First-principles data

TaCu7AcBa16Te7O48 [P4/m] | r2SCAN+U | mass density 6.93 g cm⁻³ | decomposition energy (negative if stable) 39 meV per atom
Re3Mo4W4Si22 [Cm] | DFT (r2SCAN) | mass density 8.70 g cm⁻³ | decomposition energy (negative if stable) 37 meV per atom | cohesion energy 5.80 eV/atom | DOS at EF 0.22 per eV per atom
ZrVNi4 [F-43m] | DFT (r2SCAN) | mass density 8.12 g cm⁻³ | decomposition energy (negative if stable) 58 meV per atom | cohesion energy 5.13 eV/atom | DOS at EF 0.61 per eV per atom
Al3GaAuCu3O8 [R-3m] | DFT (r2SCAN) | mass density 6.64 g cm⁻³ | decomposition energy (negative if stable) 42 meV per atom | cohesion energy 5.26 eV/atom